{"compound": "Sr-doped polar orthorhombic Hf0.5Zr0.5O2 (Pca2₁) with Sr on 6.25% of cation sites and charge-compensating vacancies on 3.12% of O sites", "system": "(001) growth plane, 0% biaxial strain, disorder represented by a single quasi-random Hf15Zr15Sr2O62 supercell", "method": "r2SCAN+rVV10", "mean bond length around Sr [Å]": 2.452}
{"compound": "perovskite SrZrO3 with 4 Hf for Zr in 8 formula units", "system": "one quasi-random cell, stress-free, space group P-1", "method": "r2SCAN+rVV10", "remark": "not checked against measurements", "mean bond distance around Sr [Å]": 2.679, "shortest nearest-neighbour bond length at Sr sites [Å]": 2.502, "ECN of Sr": 8, "largest strontium shift from the ideal position [Å]": 0.18, "mean bond distance around Zr [Å]": 2.094, "shortest nearest-neighbour bond length at Zr sites [Å]": 2.090}